First-principles data

rSCAN gives MgCuCo₂N (P4/mmm) (2 + 2 superlattice) a magnetic moment of 0.65 μB per atom.
rev-vdW-DF2 predicts that MnSTe (P2/m) has a volume of 20.9 Å³ per atom.
PET-OMAD-S (machine-learned potential) gives ordered Mo₀.₅W₀.₅O₃ (Fm3̄m) (1 + 1 superlattice) a bulk modulus of 224 GPa.
GGA-PBE predicts that an ultrathin sheet of molybdenum(IV) telluride (two layers, turned 180°, Te over Mo) has an ionization energy of 4.76 eV.